- Y2CN2O2 (space group P-3m1), (11-20) surface, 3.7 Å film: optB86b-vdW theoretical VBM–CBM gap 3.23 eV
- Sn3Au3K (010) (space group Pmmn), 11.5-Å-thick slab: r2SCAN+SOC theoretical VBM–CBM gap 0.00 eV
- Sn2Pb2Te3Se (space group Cm): GW (G0W0 from r2SCAN) theoretical VBM–CBM gap 0.55 eV
- Al2MoTi3 (space group P-3m1): MS0 theoretical VBM–CBM gap 0.00 eV
- RuCr8 (space group I4/mmm): HSE06 hybrid DFT theoretical VBM–CBM gap 0.00 eV
- Cu2Sb2S5 (space group C2/m), sheet, 2 layers: optB88-vdW theoretical VBM–CBM gap 0.00 eV
- Pd6La2B (0001) (space group P-3m1), 10.6-Å-thick slab: HSE06 hybrid DFT theoretical VBM–CBM gap 0.00 eV
- ZrGeO4 (space group I41/a): LAK theoretical VBM–CBM gap 4.86 eV
- PbSnS2 (space group P21/c), sheet, 1 layer: HSE06 hybrid DFT theoretical VBM–CBM gap 2.30 eV [measured: bulk PbSnS2 (Pnma): optical gap 1.05 eV]
- Pd9WLi2 (space group P4/mmm): HSE06 hybrid DFT theoretical VBM–CBM gap 0.00 eV
- LiCNS (010) (space group Pnma), 3.6-Å-thick slab: r2SCAN meta-GGA theoretical VBM–CBM gap 5.08 eV
- ordered Cd0.8Zn0.2Se (space group I-4): DFT (PBEsol) theoretical VBM–CBM gap 0.58 eV
- ZrBrCl (space group P2_1/m): rVV10 theoretical VBM–CBM gap 0.28 eV
- ordered Sc0.5Ga0.5N (space group C2/m): HSE12s theoretical VBM–CBM gap 2.56 eV
- NiKCsCl5 (space group Imm2): r2SCAN+rVV10 theoretical VBM–CBM gap 0.75 eV
- Rh2Sc7Se2 (010) (space group Imm2), 14.0-Å-thick slab: HSE06 hybrid DFT theoretical VBM–CBM gap 0.00 eV